formula  space group  system  functional  remark  result
monoclinic C6GeSi4Sn  Cm, monoclinic  -  SCAN  -  harmonic mean of the directional hole effective masses 0.474 m_e
tetragonal O2Zr  P42/nmc, tetragonal  neutral O vacancy (V(O)), 24 atoms/cell  DFT (PBEsol)  -  maximum host-atom displacement Δr_max 0.086 Å
Al3InSb4  P-43m  -  DFT (PBE)  -  calculated electronic band gap 0.9 eV
FeB-type SiTi  Pnma, orthorhombic  neutral Si vacancy (V(Si)), 32 atoms/cell  r2SCAN meta-GGA  -  near-Fermi-level density of states (DOS, window half-width ≈ 0.4 eV) 0.524 states/eV per atom
trigonal Cd8S4Se3Te  P3m1, trigonal  -  PBEsol+D3(BJ)  -  electron effective mass 0.07 m_e
monoclinic Al3Cu  C2/m, monoclinic  (0 1 0)-oriented surface, 8.3 Å thick film  r2SCAN meta-GGA  doubtful: it includes the strain energy of another functional's geometry  surface energy σ 1.0 J m⁻²
tetragonal CaO6SrTi2  I-42m, tetragonal  (1 0 0)-oriented surface, 5.4 Å thick film  MACE-MPA-0+D3(BJ) (machine-learned potential)  -  surface energy σ 1.2 J m⁻²
trigonal ordered Cd0.5Hg0.5Se  P3m1, trigonal  (11-20)-oriented surface, 8.8 Å thick film  PBE+D3(BJ)  -  electron affinity (EA) 4.6 eV